Q: What does PBE give for tetragonal YAl₂GaN₄ (#139)?
A: The average electron effective mass is 0.20 m_0.

Task: estimate the PBE+D3 result for trigonal Al₄Te₂SeS (#156).
Answer: average electron effective mass 0.45 m_0

Q: What does r2SCAN give for cubic BaSrTiPbO₆ (#216)?
A: The average electron effective mass is 0.37 m_0.

Task: estimate the PBEsol result for Ga5AlP3As3 (Cm) (+2% uniaxial strain along [100], other dimensions held).
Answer: average electron effective mass 0.08 m_0

Task: estimate the LDA result for hexagonal magnesium sulfide (#186) (+2% biaxial strain in the (0001) plane, other dimensions held).
Answer: average electron effective mass 0.24 m_0

Q: What does LDA give for spinel CdGa2O4 (Fd-3m)?
A: The average electron effective mass is 0.19 m_0.

Q: What does r2SCAN give for pyrochlore indium disilicate (at 6 GPa)?
A: The average electron effective mass is 0.31 m_0.

Q: What does PBEsol give for BaSnO2 (R3m)?
A: The average electron effective mass is 1.14 m_0.

Task: estimate the r2SCAN result for a two-dimensional crystal of Zr₄S₅Se₃ (+3.2% biaxial strain in its plane) (remark: doubtful).
Answer: average electron effective mass 0.56 m_0

Q: What does PBEsol give for orthorhombic InGaAl₃P₅ (#44)?
A: The average electron effective mass is 0.36 m_0.

Task: estimate the GLLB-SC result for W2Mo2Se7Te (P3m1).
Answer: average electron effective mass 0.53 m_0

Task: estimate the PBE result for monoclinic TaVO₅ (#10) (+2% biaxial strain in the (001) plane) (remark: doubtful).
Answer: average electron effective mass 1.39 m_0

Q: What does PBEsol give for tetragonal HfZrSi₂O₈ (#119) (remark: doubtful)?
A: The average electron effective mass is 1.98 m_0.

Q: What does PBEsol give for rhombohedral GaAlPSb (#160) (remark: doubtful: the gap is so narrow that the bands may be inverted)?
A: The average electron effective mass is 0.13 m_0.

Q: What does r2SCAN+D3(BJ) give for rhombohedral Mg₂GeSiO₆ (#146) (-3.6% biaxial strain in the (0001) plane, other dimensions held)?
A: The average electron effective mass is 0.46 m_0.

Q: What does PBEsol give for CuPt-ordered InGaP₂ (#160) (+1.5% uniaxial strain along [0001], other dimensions held)?
A: The average electron effective mass is 0.07 m_0.
In the lab, InGaP2 (partially ordered, R3m) shows an electron mass of 0.08 m_e (film, from linear shift of interface free-electron to acceptor line in GaAs/InGaP2 heterostructure, magneto-photoluminescence).

Task: estimate the PBE result for monoclinic Mg₃CdHgSSe₄ (#6) (+2.4% biaxial strain in the (001) plane).
Answer: average electron effective mass 0.10 m_0

Task: estimate the PBE result for MgZn5O6 (P-4m2).
Answer: average electron effective mass 0.17 m_0

Q: What does vdW-DF-cx give for monoclinic Sr₄ICl₇ (#6)?
A: The average electron effective mass is 0.61 m_0.

Task: estimate the WC result for orthorhombic Al₅P₄As (#44) (-1% uniaxial strain along [100]) (remark: doubtful).
Answer: average electron effective mass 0.32 m_0

Task: estimate the r2SCAN+rVV10 result for tetragonal Sr₂HfSnO₆ (#124).
Answer: average electron effective mass 0.46 m_0

Q: What does PBEsol give for GeSi5N8 (I-4) (-0.8% biaxial strain in the (001) plane)?
A: The average electron effective mass is 0.61 m_0.

Q: What does PBE give for rhombohedral Mg₇SeTe₆ (#166) (-1.2% biaxial strain in the (0001) plane)?
A: The average electron effective mass is 0.22 m_0.

Task: estimate the PBE result for tetragonal InGa₅Sc₂N₈ (#111).
Answer: average electron effective mass 0.24 m_0

Q: What does GLLB-SC give for trigonal titanium dioxide (#154) (-0.8% uniaxial strain along [1-100])?
A: The average electron effective mass is 1.42 m_0.
As measured, unstrained TiO2 (anatase, I41/amd) has an electron mass of 1 m_e (single crystal).

Task: estimate the LDA result for tetragonal Al₂GaBAs₄ (#111) (+1.2% biaxial strain in the (001) plane).
Answer: average electron effective mass 0.22 m_0

Q: What does PBEsol give for tetragonal Pb₂ZrHfO₆ (#107) (on the lattice of Pb2ZrTiO6)?
A: The average electron effective mass is 0.30 m_0.

Q: What does r2SCAN give for Ga3Al3As5Sb (Cm) (+1% biaxial strain in the (001) plane)?
A: The average electron effective mass is 0.12 m_0.

Task: estimate the LDA result for cubic Cs₂AgAlF₆ (#225).
Answer: average electron effective mass 0.52 m_0

Task: estimate the GLLB-SC result for orthorhombic AsNbO₄ (#33) (+1.6% uniaxial strain along [001]).
Answer: average electron effective mass 2.37 m_0

Q: What does PBEsol give for wurtzite aluminum nitride (+2% uniaxial strain along [0001])?
A: The average electron effective mass is 0.29 m_0.

Task: estimate the PBE result for HgZn7Se4S4 (Pm) (-1% biaxial strain in the (001) plane).
Answer: average electron effective mass 0.11 m_0